Crystal & Case & Functional & Remark & ¹³C isotropic hyperfine parameter a_iso [MHz] & Axial component b of the carbon-13 hyperfine tensor (A∥ = a + 2b) [MHz] \\
\hline
4H-SiC & complex formed by a gallium atom occupying a silicon lattice site and a magnesium atom occupying a silicon lattice site, 4H polytype, charge -1, spin 1, on the hexagonal site of Si and the quasi-cubic site of Si, about C1 symmetry, nucleus: C with 3 Si at 1.82 to 1.84 Å and 1 Mg at 2.10 Å, 3.33 Å from the atom with the most spin & r2SCAN on HSE06 geometries & the ground state is unsure; in a test radical the isotropic part was over 25% off the all-electron value & 8.90 & 4.06 \\
diamond (C) & substitutional tungsten dopant, charge -1, spin 1/2, about D2d symmetry, nucleus: C with 4 C at 1.50 to 1.56 Å, 2.6 Å from the atom with the most spin, mean of 8 alike & r2SCAN on HSE06 geometries & in a test radical the isotropic part was over 25% off the all-electron value & 11.4 & 1.35 \\